{"compound": "Ba1 F4 Ge1 O1", "space_group": "#57", "system": "at a temperature of 600 K", "method": "DFT-r2SCAN", "50% quantile of the κL-weighted phonon frequency distribution [cm^-1]": 55, "90% quantile of the κL-weighted phonon frequency distribution [cm^-1]": 437}
{"compound": "As4 In2 Sr3", "space_group": "#58", "system": "at a temperature of 300 K", "method": "r2SCAN+rVV10", "50% quantile of the κL-weighted phonon frequency distribution [cm^-1]": 41, "90% quantile of the κL-weighted phonon frequency distribution [cm^-1]": 110}
{"compound": "Ge1 O16 Sn7", "space_group": "#71", "system": "at a temperature of 300 K", "method": "DFT-r2SCAN", "50% quantile of the κL-weighted phonon frequency distribution [cm^-1]": 87, "90% quantile of the κL-weighted phonon frequency distribution [cm^-1]": 196}
{"compound": "Bi1 O8 P2 Y1", "space_group": "#119", "system": "at a temperature of 600 K", "method": "DFT-r2SCAN", "50% quantile of the κL-weighted phonon frequency distribution [cm^-1]": 63, "90% quantile of the κL-weighted phonon frequency distribution [cm^-1]": 298}